HISS run on F_O in amorphous In-Ga oxide (In:Ga = 2:1), at the oxygen site with four indium nearest neighbours at 2.12, 2.15, 2.24 and 2.26 Å prior to defect formation (remark: a learned potential made the glass; not checked against measurements; one site in one model; it settled at another place or with other bonds; includes a lasting rearrangement of the glass) finished: Fermi level, counted upwards from the conduction band minimum, at which the ion takes two electrons and parts into a neutral O vacancy and a distant ion (charge +1) = 0.94 eV
HISS run on O-site F dopant in amorphous InGaZnO (In/Ga/Zn = 3/1/2), site: O, original bond lengths: O–Zn 1.96 and 2.05 Å, O–In 2.11 and 2.31 Å (remark: a learned potential made the glass; not checked against measurements; one site in one model) finished: Fermi level, counted upwards from the conduction band minimum, at which the ion takes two electrons and parts into a neutral O vacancy and a distant ion (charge +1) = 0.67 eV
DFT-r2SCAN run on F_O defect in melt-quenched amorphous InGaZnO4 (quench rate: 3 K/ps), parent site O, CN = 3: Ga (1.84 Å), In (2.06 Å), In (2.12 Å) (remark: a learned potential made the glass; not checked against measurements; one site in one model) finished: Fermi level, counted upwards from the conduction band minimum, at which the ion takes two electrons and parts into a neutral O vacancy and a distant ion (charge +1) = 0.86 eV
HISS run on F_O in amorphous In-Zn oxide (In:Zn = 2:1), O site, d(In–O) = 2.09, 2.09, 2.12 Å in the defect-free cell (remark: a learned potential made the glass; not checked against measurements; one site in one model) finished: Fermi level, counted upwards from the conduction band minimum, at which the ion takes two electrons and parts into a neutral O vacancy and a distant ion (charge +1) = 0.66 eV
HSE06 (relaxed in HSE06) run on Cl_O in amorphous In-Zn oxide (In:Zn = 1:2), site: O, original bond lengths: O–Zn 1.96 and 2.03 Å, O–In 2.06 and 2.46 Å (remark: a learned potential made the glass; not checked against measurements; one site in one model; includes a lasting rearrangement of the glass) finished: Fermi level, counted upwards from the conduction band minimum, at which the ion takes two electrons and parts into a neutral O vacancy and a distant ion (charge +1) = 0.52 eV
HISS run on F_O in amorphous In-Ga oxide (In:Ga = 3:1), site: O, original bonds: O–Ga 1.81 Å, O–Ga 1.99 Å, O–In 2.10 Å (remark: a learned potential made the glass; not checked against measurements; one site in one model) finished: Fermi level, counted upwards from the conduction band minimum, at which the ion takes two electrons and parts into a neutral O vacancy and a distant ion (charge +1) = 0.44 eV
DD-PBE0 run on O-site Cl dopant in amorphous InGaZnO (In/Ga/Zn = 1/1/2), first coordination shell of the O site before defect formation: In 2.04 Å, Zn 2.07 Å, Zn 2.10 Å, In 2.17 Å (remark: a learned potential made the glass; not checked against measurements; one site in one model; includes a lasting rearrangement of the glass) finished: Fermi level, counted upwards from the conduction band minimum, at which the ion takes two electrons and parts into a neutral O vacancy and a distant ion (charge +1) = 0.24 eV
DD-PBE0 run on F on O's site in amorphous In-Ga-Zn oxide (In:Ga:Zn = 2:1:1), at an O site originally bonded to Ga at 1.79 Å, Zn at 1.93 Å, In at 2.08 Å (remark: a learned potential made the glass; not checked against measurements; one site in one model) finished: Fermi level, counted upwards from the conduction band minimum, at which the ion takes two electrons and parts into a neutral O vacancy and a distant ion (charge +1) = 0.35 eV